Formula & Space group & Case & Theory & Remark & Result \\
\hline
La$_{2}$Pd$_{6}$Sn (10$\bar{1}$1) & P$\bar{3}$m1, #164 & 7.7-Å-thick slab & HSE & - & density of electronic states g(E) within roughly 0.2 eV on either side of the Fermi level 0.339 states/eV per atom \\
Pu$_{2}$Ni$_{2}$In & P4/mbm, #127 & - & PBEsol+SOC & not the ground state & density of electronic states g(E) within roughly 0.2 eV on either side of the Fermi level 2.675 states/eV per atom; maximum local spin moment 4.510 Bohr magnetons; largest single-atom μ$_{orb}$ (magnitude) 2.622 Bohr magnetons \\
NaCl-type CeO (001) & - & 9.8-Å-thick slab & GGA-PBEsol & - & density of electronic states g(E) within roughly 0.2 eV on either side of the Fermi level 2.377 states/eV per atom \\
Ru2ZnAl3 & P4/mmm & - & TM & - & density of electronic states g(E) within roughly 0.2 eV on either side of the Fermi level 0.278 states/eV per atom \\
Ta3W2Ru & P4/mmm & (110) surface, 9.0 Å film & HSEsol & - & density of electronic states g(E) within roughly 0.2 eV on either side of the Fermi level 0.576 states/eV per atom \\
TaRh & P4/mmm & - & GGA-PBEsol & - & density of electronic states g(E) within roughly 0.2 eV on either side of the Fermi level 0.737 states/eV per atom; avg. Fermi velocity v$_{F}$ 6.317 10⁵ m/s; G$_{VRH}$ 93.75 GPa; Young's modulus (Voigt–Reuss–Hill average) 251.2 GPa; single-crystal elastic constant C11 430.1 GPa; single-crystal elastic constant C12 147.3 GPa \\
Nb5In2 & C2/m & - & LDA & - & density of electronic states g(E) within roughly 0.2 eV on either side of the Fermi level 0.923 states/eV per atom \\
Fe$_{6}$CoPt$_{2}$Ni & P4mm, #99 & - & r2SCAN+rVV10 & - & density of electronic states g(E) within roughly 0.2 eV on either side of the Fermi level 0.611 states/eV per atom; spin polarization near the Fermi level -58.60 %; maximum local spin moment 3.326 Bohr magnetons \\